crystal; space group; case; method; result
TaNbC2; P-6m2; at 3 GPa; WC; mean atomic volume 11.0 Å^3/atom
CuCoMn3O6; R-3c, no. 167; -; PBE+U; enthalpy of formation -1.40 eV atom⁻¹
Pd2GaSb; Pmn21, no. 31; at the lattice parameters of Ni2GaSb; vdW-DF-cx; density of states within about 0.2 eV of the Fermi energy 0.214 states/eV per atom
CrB-type VB; Cmcm; +0.75% biaxial strain in the (001) plane; DFT (PBE); "longest center-to-vertex distance in the V coordination polyhedron 2.354 Å; strain component in the direction normal to (001) -0.273 %"